HSE06 gives orthorhombic Li2SiSe3 (No. 36) an electron effective mass of 0.52 m_e.

rev-vdW-DF2 gives monoclinic Ac2GeI2 (No. 12) (remark: doubtful) an electron effective mass of 0.34 m_e.